amorphous In-Ga-Zn oxide (In:Ga:Zn = 1:4:1), Ga atom (bonded to 4 O; 2.76 Å from the defect) at interstitial H (charge -1; as a hydroxyl; nearest metals Ga at 2.4 Å, Zn at 2.5 Å, Ga at 2.8 Å, In at 2.8 Å and Zn at 3.0 Å) / LAK on r2SCAN geometries (remark: such values missed their lab check; a learned potential made the glass; metals trap two of the electrons, and in HSE06 such forms are almost never as stable as charge +1) / C_Q (e²qQ/h) of ⁷¹Ga: 19.3 MHz
In-Ga-O in the amorphous phase (In:Ga at. ratio 1:5), Ga atom (bonded to 4 O; 3.84 Å from the defect) at an O vacancy (charge 0; the missing O was bonded to 3 Ga; nearest metals Ga at 1.5 Å, Ga at 1.5 Å, Ga at 3.4 Å, Ga at 3.7 Å and Ga at 3.7 Å) / LAK on r2SCAN geometries (remark: such values missed their lab check; a learned potential made the glass; includes a lasting rearrangement of the glass) / C_Q (e²qQ/h) of ⁷¹Ga: 21.3 MHz
non-crystalline Ga2O3, Ga atom (bonded to 4 O; to 5 O without the defect; 2.46 Å from the defect) at interstitial H (charge -1; as H on metal; nearest metals Ga at 1.5 Å, Ga at 2.5 Å, Ga at 2.8 Å, Ga at 3.0 Å and Ga at 3.2 Å) / LAK on r2SCAN geometries (remark: such values missed their lab check; a learned potential made the glass; usually not the lowest form at this charge; includes a lasting rearrangement of the glass) / C_Q (e²qQ/h) of ⁷¹Ga: 18.0 MHz
In-Ga-O in the amorphous phase (In:Ga at. ratio 1:2), Ga atom (bonded to 5 O; 2.69 Å from the defect) at interstitial H (charge +1; as a hydroxyl; nearest metals Ga at 2.5 Å, Ga at 2.7 Å, Ga at 2.7 Å, In at 2.7 Å and Ga at 3.3 Å) / HSE06 on r2SCAN geometries (remark: such values missed their lab check; a learned potential made the glass) / C_Q (e²qQ/h) of ⁷¹Ga: 30.9 MHz
Ga-Zn-O in the amorphous phase (Ga:Zn at. ratio 5:1), Ga atom (bonded to 5 O; 3.69 Å from the defect) at an O vacancy (charge +2; the missing O was bonded to 3 Ga; nearest metals Ga at 1.9 Å, Ga at 2.2 Å, Ga at 2.3 Å, Ga at 3.0 Å and Ga at 3.5 Å) / HSE06 on r2SCAN geometries (remark: such values missed their lab check; a learned potential made the glass) / C_Q (e²qQ/h) of ⁷¹Ga: -17.8 MHz
Ga-Zn-O in the amorphous phase (Ga:Zn at. ratio 2:1), Ga atom (bonded to 4 O; 3.38 Å from the defect) at an O vacancy (charge 0; the missing O was bonded to 2 Ga and 1 Zn; nearest metals Zn at 1.5 Å, Ga at 1.6 Å, Ga at 1.8 Å, Ga at 3.1 Å and Ga at 3.3 Å) / LAK on r2SCAN geometries (remark: such values missed their lab check; a learned potential made the glass) / C_Q (e²qQ/h) of ⁷¹Ga: 12.8 MHz
Ga-Zn-O in the amorphous phase (Ga:Zn at. ratio 1:1), Ga atom (bonded to 4 O; 3.59 Å from the defect) at an O vacancy (charge 0; the missing O was bonded to 2 Ga and 1 Zn; nearest metals Ga at 1.6 Å, Zn at 1.7 Å, Ga at 2.8 Å, Zn at 3.0 Å and Ga at 3.2 Å) / r2SCAN (remark: such values missed their lab check; a learned potential made the glass) / C_Q (e²qQ/h) of ⁷¹Ga: -14.6 MHz / quadrupolar asymmetry parameter ηQ: 0.73